HgCs2Se (Pm-3m, no. 221) / revTPSS (remark: doubtful: it includes the strain energy of another functional's geometry) / E − E(Fm-3m ordering) 74.65 meV per atom
Ti2SrBaO6 (P4/mmm, no. 123), P4/mmm-ordered, unlike-pair fraction 33% / PBE (remark: doubtful: it includes the strain energy of another functional's geometry) / E − E(Fm-3m ordering) -6.045 meV per atom
Ga2PdLi (Pm-3m, no. 221) / SCAN (remark: doubtful: it includes the strain energy of another functional's geometry) / E − E(Fm-3m ordering) 91.56 meV per atom
TiZrSr2O6 (P4/mmm, no. 123), P4/mmm-ordered, unlike-pair fraction 33% / PBEsol / E − E(Fm-3m ordering) 22.83 meV per atom